| Formula | Symmetry | Case | Theory | Remark | Result |
|---|---|---|---|---|---|
| Al5NiFe4 | P4/mmm | - | EAM (force field) | - | elastic constant C44 64.10 GPa; Poisson's ratio (Hill average) 0.305; longitudinal speed of sound in a polycrystal 5.046 km/s; transverse speed of sound in a polycrystal 2.673 km/s; elastic Debye temperature 374.4 K |
| CuSbSnS4 | Imma | neutral S(i), 28-atom cell, from the pure elements | DFT-HSE06 | doubtful: it includes the strain energy of another functional's geometry | formation energy 0.97 eV |
| RbP2H3O6 | P-1 | Se substituting for P (site 2 of 2), 1 in 4 | r²SCAN+rVV10 | - | net spin moment of the cell 1 μB; largest spin moment on one atom 0.222 μB |
| SnLiS2 (10-10) surface | R-3m | 8.7 Å film | DFT-HSE06 | - | calculated smallest direct gap 1.239 eV |
| Ga2AgPd8 (110) surface | C2/m | 3.8 Å film | DFT-PBEsol | - | work function 4.97 eV |
| TiMn3 | P3m1 | - | DFT-PBEsol | - | density of states within about 0.4 eV of the Fermi level 1.289 states/eV per atom; spin polarisation near the Fermi level -0.86 %; largest spin moment on one atom 2.755 μB |
| Ti2ScBa3O9 | P-3m1 | Bi(Ti), 1 in 4 | DFT-HSE06 | - | net spin moment of the cell 0.999 μB; largest spin moment on one atom 0.221 μB |
| Zn2Hg2MgSe5 (100) surface | I-4m2 | 4.2 Å film | PBEsol+D3(BJ) | - | electron affinity 3.92 eV |